the gas-phase reaction La(mmp)3 → La(mmp)2 + mmp, mmp: 1-methoxy-2-methyl-2-propoxo by PBE0-D3(BJ) -> minimum La-O distance to the leaving ligand in the reactant 2.227 Å, maximum La-O distance to the leaving ligand in the reactant 2.716 Å, sum of Wiberg-Mayer bond orders to the leaving ligand 0.99, total Bader charge of the departing ligand in the reactant complex -0.74 e, electronic dissociation energy with fragments kept at their geometries in the reactant 535 kJ/mol